First-principles data

According to DFT-r2SCAN, the Zr(Hf)-O(i) complex in m-HfO2 (charge +2) has a net Bader charge of one oxygen atom located 2.9 Å from the center of the defect, for the lower-valued of 2 kinds of site there of -1.35 e, a Bader charge on a single O atom at 2.9 Å from the defect centre, the higher of 2 distinct values there of -0.71 e, an O Bader charge (one atom, 3.0 Å from the defect center) of -1.34 e, a Hf Bader charge (one atom, 3.0 Å from the defect center) of 2.67 e, an O Bader charge (one atom, 3.1 Å from the defect center) of -1.35 e and an O Bader charge (one atom, 3.2 Å from the defect center) of -1.34 e.
At the r2SCAN on r2SCAN+rVV10 geometries level, a surface O atom (bonded to Si, and to Sn of the adsorbate; 0.3 Å below the adsorbate-free surface's top heavy atom) beside the adsorbed product of the step Sn-O-H* + Hf(NMe2)4 → Sn-O-Hf(NMe2)3* + HNMe2 (earlier: SnCl4 binds at O-H and loses Cl as HCl, then H2O replaces the grafted group's Cl with OH, releasing HCl (three times)) on α-cristobalite SiO2(101) with 4.9 single silanols per nm² (coverage 0.61 per nm²) (remark: the product may have lower forms) shows an atoms-in-molecules (AIM) charge on O in the ground state of -1.47 e and an O Bader charge (core-hole state, incl. hole charge) of -0.84 e.
At the DFT-r2SCAN level, the C(O)-V(O) complex in ZrHfO4 (space group No. 7) (polar orthorhombic phase, Hf and Zr in alternate (001) planes, charge 0, on the O site with 2 Zr at 2.03 to 2.16 Å and 1 Hf at 2.13 Å and the O site with 2 Zr at 2.04 to 2.16 Å and 1 Hf at 2.13 Å, atom: O with 2 Hf at 2.09 to 2.15 Å and 1 Zr at 2.10 Å, 2.6 Å from the defect) shows a QTAIM atomic charge of O in the ground state of -1.34 e and a defect-induced change in the Bader charge on oxygen of -0.02 e.
According to DFT-r2SCAN, the point defect Sb(Hf) in HfSiO4 (space group No. 141) (charge -1, atom: O with 1 Si at 1.61 Å, 1 Hf at 2.16 Å and 1 Sb at 2.24 Å, 2.2 Å from the defect) has a QTAIM atomic charge of O in the ground state of -1.49 e and a defect-induced change in the Bader charge on oxygen of -0.01 e.
According to DFT-r2SCAN, the O(i)-O(i) complex in cubic Y2O3 (space group No. 206) (charge -2) has an O Bader charge (one atom, 3.0 Å from the defect center) of -1.45 e, an Y Bader charge (one atom, 3.4 Å from the defect center) of 2.20 e, an Y Bader charge (one atom, 3.5 Å from the defect center) of 2.21 e, an Y Bader charge (one atom, 3.7 Å from the defect center) of 2.19 e, an Y Bader charge (one atom, 3.8 Å from the defect center) of 2.21 e and an Y Bader charge (one atom, 4.1 Å from the defect center) of 2.21 e.
According to r2SCAN on r2SCAN+rVV10 geometries, a surface O atom (bonded to 2 Al, and to Al of the adsorbate; accepting an H bond from O; level with the adsorbate-free surface's top heavy atom) beside the adsorbed product of the step O-H* + AlMe2(OiPr) → O-AlMe(OiPr)* + CH4 on α-Al2O3 (0001) (hydroxylated, bridging OH: 15.3 nm⁻²) (coverage 0.73 per nm²) (remark: the product may have lower forms) has an atoms-in-molecules (AIM) charge on O in the ground state of -1.65 e and an O Bader charge (core-hole state, incl. hole charge) of -0.93 e.
At the r2SCAN on r2SCAN+rVV10 geometries level, an O atom (bonded to C and Ti; one of 4 alike) of gaseous tetraisopropoxotitanium (Ti(OiPr)4) (isolated molecule) shows an atoms-in-molecules (AIM) charge on O in the ground state of -1.17 e, an O Bader charge (core-hole state, incl. hole charge) of -0.69 e and a highest minus lowest initial-state O 1s core-level shift (CLS) among like atoms of 0.45 eV.
According to r2SCAN on r2SCAN+rVV10 geometries, an O atom (in CH3O; bonded to C, and to 3 La of the surface; accepting an H bond from O) of reacted MeOH (split into CH3O (on La) and H (on La and O)) on bare hexagonal La2O3(0001) (coverage 0.83 per nm²) (remark: other products may be lower; a little less sure, as it converged slowly) has an O Bader charge (core-hole state, incl. hole charge) of -0.74 e and a number of electrons gained by the adsorbate on core-hole formation from Bader analysis, which overestimates the charge transfer of 0.23.
According to r2SCAN on r2SCAN+rVV10 geometries, a surface O atom (bonded to H and In, and to Al of the adsorbate; donating an H bond to O; 2.0 Å below the adsorbate-free surface's top heavy atom) beside the adsorbed product of the step O-H* + O-AlMe2* → (O)2AlMe* + CH4 (earlier: AlMe3 monomer binds at O-H and loses Me as CH4) on a-InGaZnO4 (6.9 OH/nm²) (coverage 0.86 per nm²) (remark: one small patch, and a learned potential made the glass; the surface is metastable, as it has a lower form; the product may have lower forms) has an atoms-in-molecules (AIM) charge on O in the ground state of -1.48 e and an O Bader charge (core-hole state, incl. hole charge) of -0.95 e.
At the DFT-r2SCAN level, the point defect W(Ga) in beta-Ga2O3 (charge +3, on the Ga site with 6 O at 1.94 to 2.07 Å, atom: O with 1 W at 1.86 Å and 2 Ga at 1.94 to 2.19 Å, 1.9 Å from the defect) shows a QTAIM atomic charge of O in the ground state of -1.15 e and a defect-induced change in the Bader charge on oxygen of 0.15 e.
According to r2SCAN on r2SCAN+rVV10 geometries, an O atom (in C2F3O2; bonded to C; accepting 2 H bonds from O) of the adsorbed product of the step OH* + CF3COOH → O2CCF3* + H2O on hydroxylated MgO(111) surface with 13.1 bridging OH groups per nm² (coverage 1.09 per nm²) (remark: the product may have lower forms; less sure, as electrons probably drifted into a level that the hole pulls down) has an O Bader charge (core-hole state, incl. hole charge) of -0.68 e and a number of electrons gained by the adsorbate on core-hole formation from Bader analysis, which overestimates the charge transfer of 0.18.
At the DFT-r2SCAN level, the Sb(Sn)-V(Sn) complex in cassiterite (SnO2) (charge -3) shows an O Bader charge (mean of 2 atoms, 1.4 Å from defect centre) of -1.24 e, a mean Bader charge on the 2 O atoms in the lower-valued of 2 groups at 2.6 Å from the defect centre of -1.30 e, an average Bader charge of 2 O atoms 2.6 Å from the defect center (higher-valued of 2 types at that distance) of -1.17 e, a Sn Bader charge (one atom, 3.3 Å from the defect center) of 2.57 e, an O Bader charge (mean of 2 atoms, 3.4 Å from defect centre) of -1.29 e and an O Bader charge (mean of 2 atoms, 3.6 Å from defect centre) of -1.24 e.